First-principles data

harmonic phonons (r2SCAN+U, with PBEsol+U's Born charges) predicts that Ag2NiMnO4 (space group P2/c) has a lowest optical phonon frequency at Γ from r2SCAN+U (negative if imaginary) of 83 cm⁻¹, a highest Γ-point phonon frequency without LO-TO splitting (r2SCAN+U) of 641 cm⁻¹, a lowest phonon frequency at cell-doubling wave vectors (r2SCAN+U, negative if imaginary) of 32 cm⁻¹, a r2SCAN+U most negative phonon frequency (0 if no imaginary modes) of 0 cm⁻¹, a highest lattice vibrational frequency from r2SCAN with a Hubbard U correction of 668 cm⁻¹ and an average phonon frequency (r2SCAN+U) of 334 cm⁻¹.
r2SCANh gives Mn5PdS8 (manganese palladium sulfide) (space group No. 216) a computed E_gap of 0.00 eV.
r2SCAN+DMFT at 600 K with a fixed double counting gives TbFe6Ge6 (terbium iron germanide) (space group No. 71) a relative change in resistivity for a tenfold reduction in the assumed scattering rate of 18 % and a paramagnetic DMFT electronic thermal conductivity at 600 K of 11.6 W/mK.
r2SCAN+rVV10 gives AsKTe2 (space group No. 5) a heat of formation of -0.46 eV per atom.
r2SCANh gives tetragonal AgInS2 an ε∞ of 5.97, a min ω_opt(Γ) of 34 cm⁻¹ and a highest zone-centre vibrational frequency including the LO shift of 352 cm⁻¹.
r²SCAN gives AuInAl (space group P4/nmm) a heat of formation of -0.38 eV per atom.
r²SCAN gives HfZr5N4 (space group C2/m) a bulk modulus B0 of 192 GPa.
r²SCAN predicts that the (211) surface of ScAgAl2 (space group Pnma) has a surface energy per unit area of 1.28 J/m².
HSE06 gives alpha-LiNOSi a computed E_gap of 7.14 eV.
r²SCAN gives the (312) surface of Ta2Be (space group I4/mcm) a workfunction of 4.31 eV.
the Boltzmann equation for a metal (on r2SCAN's electron-phonon coupling, with PBEsol's spin-orbit correction) gives intermetallic Ca3La3Pt4 (space group No. 38) an electron mean free path λ at room temperature (r2SCAN, with any SOC correction) of 2.6 nm, an intrinsic (phonon-limited) resistivity ρ at room temperature of 132.23 uOhm cm, a line resistivity at 8 nm linewidth and 300 K (square cross-section, r2SCAN with any spin-orbit coupling correction) of 113.3 uOhm cm, a r2SCAN Drude scattering time τ of electrons at room temperature, including any SOC correction of 8.4 fs, a resistivity along the most resistive direction divided by that along the least resistive (r²SCAN, any spin-orbit correction included) of 1.94 and a r2SCAN electron-phonon resistivity at room temperature in the lowest-resistivity direction, including any SOC correction of 96.55 uOhm cm.
r2SCAN+U predicts that LaGd2CuO6 (lanthanum gadolinium copper oxide) (space group No. 2) has a total magnetic moment per atom of 0.00 Bohr magnetons per atom.
MPB, on r2SCAN with the gap of HSE06 gives Sr2YTaO6 (strontium yttrium tantalum oxide) (space group No. 87) a shortest wavelength with anomalous dispersion in a waveguide of 600 nm.
HSE06 predicts that Cs5Te3 (cesium telluride) (space group No. 87) has a computed E_gap of 1.28 eV.
r2SCAN+rVV10 predicts that chalcopyrite CdSb2Si has a modulus of rigidity of 26 GPa and an E-modulus of 67 GPa.
r²SCAN gives 3R-CuGaO2 a volumetric mass density of 6.30 g cm⁻³, an E_hull (compound itself excluded from the hull) of -12 meV/atom and a cohesive energy Ec of 4.61 eV per atom. When it is measured, the density is 6.034 g/cm³ (X-ray).
r2SCAN+rVV10 gives the (111) AsCoS surface (space group No. 198) (spin-unpolarized) (remark: may be polar) a surface energy per unit area of 1.89 J/m².
HSE06 predicts that RbLaSe4 (rubidium lanthanum selenide) (space group No. 125) has a heat of formation of -1.37 eV per atom.
r2SCAN+rVV10 gives a (110) slab of Ta12MoO33 (tantalum molybdenum oxide) (space group No. 5) a surface energy per unit area of 1.22 J/m².
r²SCAN predicts that the (111) L12 Pd3Ti surface has a surface energy per unit area of 1.70 J/m².
r²SCAN gives intermetallic NdMgCu4 (space group No. 216) a ratio of the second-largest to the largest principal plasma energy of 1, a solar absorptance of a flat surface of 36 %, a luminous transmittance in daylight (10 nm film) of 29 %, a plasmonic FOM (−Re ε/Im ε) at 800 nm of 0.431, a reflectance at 800 nm of 69 % and a polarization contrast in reflectance at 800 nm of 0 points.
r2SCAN+rVV10 predicts that intermetallic Ti3Mn (space group No. 71) has a cell volume per atom of 15.0 Å³ per atom.
r²SCAN gives TbB2C2 (space group P4/mbm) (remark: 4f moments left out) a total magnetic moment per atom of 0.00 Bohr magnetons per atom.
r²SCAN gives a (201) slab of YHf3N4 (yttrium hafnium nitride) (space group No. 65) a surface energy per unit area of 1.53 J/m².